Computed values

1. ScRuP (#189), (112̄1) facet: DFT-r2SCAN surface energy 1.72 J/m2
2. AcSn5 (Immm), (114) surface: DFT-r2SCAN surface energy 0.58 J/m2
3. Th₅GeS₄ (#71), (105) facet: DFT-r2SCAN surface energy 0.88 J/m2
4. ordered AlSb₀.₁₂₅As₀.₈₇₅ (#216), (100) facet: DFT-r2SCAN surface energy 1.12 J/m2
5. LuRuB2 (Pnma), (210) surface: DFT-PBEsol surface energy 2.50 J/m2
6. MnFe4 (Fmmm), (001) surface: DFT-r2SCAN surface energy 2.12 J/m2
7. ordered Ta₀.₅Nb₀.₅S₂ (#6), (001) facet: r2SCAN+D4 surface energy 0.14 J/m2
8. MgAs₂O₆ (#162), (0001) facet: DFT-r2SCAN surface energy 1.07 J/m2
9. Ti₂Si₂O₇ (#12), (311̄) facet: DFT-r2SCAN surface energy 1.27 J/m2
10. Ni₂MnGa (#139), (112) facet: DFT-r2SCAN surface energy 1.68 J/m2
11. CaZnBi₂ (#129), (100) facet: DFT-r2SCAN surface energy 0.40 J/m2
12. Cu3AsSeS3 (Cm), (20-1) surface: DFT-r2SCAN surface energy 0.33 J/m2
13. BaMg₂O₃ (#71), (011) facet: DFT-r2SCAN surface energy 1.02 J/m2
14. AgGe₃Te₄ (#6), (111) facet: DFT-r2SCAN surface energy 0.28 J/m2
15. Fe₁₁Si₅ (#221), (110) facet: DFT-r2SCAN surface energy 1.93 J/m2
16. HoCr₄Al₈ (#139), (001) facet: DFT-r2SCAN surface energy 1.74 J/m2
17. Mn2CoAl (F-43m), (100) surface: DFT-r2SCAN surface energy 2.22 J/m2
18. YWB4 (Pbam), (211) surface: r2SCAN+rVV10 surface energy 2.75 J/m2
19. AlB2-type titanium diboride, (101̄1) facet: DFT-PBEsol surface energy 3.50 J/m2
20. CeRuAsN (#129), (001) facet: r2SCAN+rVV10 surface energy 1.27 J/m2
21. Na₂SnSe₃ (#9), (311̄) facet: r2SCAN+rVV10 surface energy 0.38 J/m2
22. Zr₅TaSi₄ (#83), (210) facet: DFT-r2SCAN surface energy 2.26 J/m2
23. Ag2ZnSiS4 (Pc), (10-2) surface: DFT-r2SCAN surface energy 0.45 J/m2
24. TiNb₂C₂ (#15), (111̄) facet: DFT-r2SCAN surface energy 2.32 J/m2
25. ordered CuIn₀.₅Al₀.₅Se₀.₅S₁.₅ (#1), (010) facet: DFT-r2SCAN surface energy 0.48 J/m2
26. hexagonal GST147 (#164), (101̄2) facet: r2SCAN+rVV10 surface energy 0.42 J/m2
27. Ca₅Ga₂N₄ (#64), (100) facet: DFT-r2SCAN surface energy 0.65 J/m2
28. TaNbW (#42), (010) facet: DFT-r2SCAN surface energy 2.70 J/m2
29. TlAg₁₆Ga₇B₈Se₃₂ (#82), (103) facet: DFT-r2SCAN (remark: may be polar) surface energy 0.47 J/m2
30. Ca4ReN4 (P-1), (-112) surface: DFT-r2SCAN surface energy 0.66 J/m2
31. Li₃Ba₂MgSb₄ (#115), (112) facet: DFT-r2SCAN surface energy 0.57 J/m2
32. ordered Hf₀.₅Zr₀.₅ (#187), (101̄2) facet: DFT-r2SCAN surface energy 1.98 J/m2